Calculations on ZrTi$_3$Se$_{12}$ (space group Cm) (+0.5% [100] uniaxial strain) with HSE06+D3 yield a theoretical band gap E$_g$ of 0.8 eV.
Calculations on In$_5$AgCu (space group I4mm) with PBEsol yield a density of states within about 0.2 eV of the Fermi energy of 0.434 states/eV per atom.
With HSE06, we obtain for SrCuMnGe$_2$ (space group I$\bar{4}$m2) (+2% [001] uniaxial strain) (remark: doubtful) a volume per atom of 20 A^3/atom.
With LDA, we obtain for Ca$_2$MnI$_6$ (space group P$\bar{3}$1m) (at 1 gigapascals) a theoretical band gap E$_g$ of 1.5 eV.
With TPSS, we obtain for Pb$_4$SiC$_5$ (space group R3m) (remark: doubtful: it includes the strain energy of another functional's geometry) an E$_f$ of 1.5 eV atom⁻¹.
With SG4, we obtain for BaAg2 (space group P6/mmm) a c$_{13}$ of 25.25 GPa, a c$_{33}$ of 35.75 GPa, a c$_{44}$ of 19.59 GPa, a Poisson's ratio (Voigt–Reuss–Hill average) of 0.304, a longitudinal acoustic velocity (polycrystalline average) of 2.929 km/s and a S-wave velocity of the polycrystalline material of 1.554 km/s.
With r2SCAN, we obtain for TaNb2C3 (space group Immm) (at 3 GPa) a unit-cell edge length a of 3.156 Å, a cell parameter along the b axis of 4.462 Å, a length of lattice vector c of 9.471 Å, a volumetric mass density of 10.03 g cm⁻³, an average distance from each atom to its closest neighbor of 2.223 Å and an average C-site bond length (6 nearest neighbors) of 2.232 Å.
With LDA, we obtain for Zr$_3$ZnIn$_2$ (space group P4/mmm) an E$_f$ of -0.4 eV atom⁻¹.
Calculations on Ti$_2$TaW$_6$ (space group C2/m) with PET-OMat-S (machine-learned potential) yield a bulk modulus B of 230 GPa.
With r2SCAN, we obtain for Sc$_3$Ga (space group Immm) a volume per atom of 22 A^3/atom.
With r2SCAN, we obtain for Ba$_4$Al$_6$O$_{12}$S (space group I$\bar{4}$3m) a theoretical E$_g$^dir of 3.557 eV.
With r²SCAN+D3(BJ), we obtain for AsCl3 (space group R-3) (at 1.5 GPa) a volume per atom of 26 A^3/atom.
With LDA, we obtain for aluminum tetraoxycarbide (space group Cmc2$_1$) (shear strain of +4.5% between the [010] and [100] directions) (remark: doubtful) a m$_h$* (harmonic average over directions) of 4.803 m₀.
With r²SCAN+rVV10, we obtain for Al$_3$B$_4$N$_4$P$_3$ (space group Imm2) a unit-cell edge length a of 2.792 Å, a cell parameter along the b axis of 2.800 Å, a length of lattice vector c of 38.57 Å, a volumetric mass density of 3.008 g cm⁻³ and an average distance from each atom to its closest neighbor of 1.818 Å.
With MS0, we obtain for Pd$_2$CuSn (space group Pmma) (remark: doubtful: it includes the strain energy of another functional's geometry) an E$_f$ of -0.4 eV atom⁻¹.
Calculations on KIrS$_2$ (space group P$\bar{3}$m1) with LDA yield a static relative permittivity of 11.
With PET-OMat-S (machine-learned potential), we obtain for Ag$_2$CdSiS$_3$Te (space group Pc) a volume per atom of 26 A^3/atom.
Calculations on Ca$_3$Mn$_2$FeO$_9$ (space group P3m1) with r2SCAN yield a density of states within about 0.4 eV of the Fermi energy of 0.172 states/eV per atom, a degree of spin polarisation around E$_F$ of 67.64 % and a highest spin moment of any atom of 3.206 Bohr magnetons.
With PBEsol, we obtain for CsBiS2 (space group R3m) (on the lattice of RbBiS2) a c$_{13}$ of 40.43 GPa, a c$_{33}$ of 91.06 GPa, a c$_{44}$ of 30.74 GPa, a Poisson's ratio (Voigt–Reuss–Hill average) of 0.307, a longitudinal acoustic velocity (polycrystalline average) of 3.743 km/s and a S-wave velocity of the polycrystalline material of 1.977 km/s.
Calculations on PdAg (space group Fd$\bar{3}$m) with HSE06 yield a density of states within about 0.2 eV of the Fermi energy of 0.316 states/eV per atom.
Calculations on CoPt3 (space group Pm-3m) (-1% uniaxial strain along [001]) with PBEsol yield a volumetric mass density of 19.12 g cm⁻³, an average distance from each atom to its closest neighbor of 2.699 Å, a shortest bond length from Co to its first coordination sphere of 2.699 Å, a maximum distance from Co to its first-shell neighbors of 2.717 Å and an average Poisson strain of 0.375 %.
Calculations on Hf$_4$MgC$_2$As (space group P$\bar{6}$m2) with PET-OMat-S (machine-learned potential) yield an E$_f$ of -0.8 eV atom⁻¹.
Calculations on KAgHgS$_2$ (space group C2/m) with HSE06 yield a theoretical band gap E$_g$ of 1.2 eV.
Calculations on LaTlS$_2$ (space group R$\bar{3}$m) with PBEsol yield a min. optical phonon freq. at Γ (imag. as negative) of 44.58 cm-1.
With HSE06, we obtain for RuPd$_2$NiSi$_4$ (space group Pm) (-1% [010] uniaxial strain) a density of states within about 0.2 eV of the Fermi energy of 0.143 states/eV per atom.
With HSE06, we obtain for Ti$_3$Pt$_3$Ge$_2$Si (space group Imm2) a theoretical band gap E$_g$ of 1.7 eV.
With HSE06, we obtain for Co2AlGa2 (space group P-3m1) a bulk modulus B of 157 GPa.
With PET-OMAD-S (machine-learned potential), we obtain for Sc$_5$RhAg$_4$ (space group P4/mmm) a min. optical phonon freq. at Γ (imag. as negative) of 49.62 cm-1.
Calculations on MgMn$_2$C (space group R3m) with PBEsol yield a min. optical phonon freq. at Γ (imag. as negative) of 139.4 cm-1.
Calculations on TiNiAl$_6$ (space group C2) (uniaxially strained by -2.4% along [100], zero transverse strain) with PBEsol yield a density of states within about 0.4 eV of the Fermi energy of 0.401 states/eV per atom, an elastic strain energy of 5.435 meV/atom and a uniaxial tensile stress (negative in compression) of -5.163 GPa.
With SevenNet-0 (machine-learned potential), we obtain for Cu$_2$HfTe$_3$ (space group C2/m) (-2.4% [100] uniaxial strain) an elastic strain energy of 2.050 meV/atom and a uniaxial tensile stress (negative in compression) of -1.073 GPa.
With HSE06, we obtain for InGaAl8As4P6 (space group #6) (+0.75% biaxial strain in the (001) plane) a volume per atom of 22 A^3/atom.